First-principles data

With r²SCAN+rVV10, we obtain for one H2 molecule on free-standing graphene with a divacancy whose 4 rim atoms each carry one H (in the physisorbed state) a H–H bond length of the molecule of 0.744 Å, a maximum atomic displacement Δr_max within the membrane of 0.01 Å and a total spin moment Ms of 0.00 μ_B.